Computed values

Compound & Case & Theory & Remark & Result \\
\hline
amorphous In-Ga-O with In:Ga = 1:2 & hydroxyl's H at interstitial H (charge -1; with two electrons trapped on metals) & LAK on r2SCAN geometries & such values missed their lab check, which had only other elements; a learned potential made the glass; some sites may ionize in a larger cell; most sites include a lasting rearrangement of the glass; most sites are probably less stable than at charge +1 & mean magnitude of the ²H quadrupolar coupling constant C_Q over 8 sites 0.258 MHz; smallest absolute ²H quadrupole coupling constant C_Q among 8 sites 0.218 MHz; highest absolute value of C_Q(²H) across 8 sites 0.293 MHz; ²H C_Q magnitude std. dev. (1σ, 8 sites) 0.024 MHz \\
amorphous In-Ga-Zn oxide (In:Ga:Zn = 1:3:2) & H on metal at an O vacancy holding two H (charge +2) & r2SCAN & such values missed their lab check, which had only other elements; a learned potential made the glass; some sites include a lasting rearrangement of the glass & mean magnitude of the ²H quadrupolar coupling constant C_Q over 6 sites 0.068 MHz; smallest absolute ²H quadrupole coupling constant C_Q among 6 sites 0.031 MHz; highest absolute value of C_Q(²H) across 6 sites 0.104 MHz; ²H C_Q magnitude std. dev. (1σ, 6 sites) 0.025 MHz \\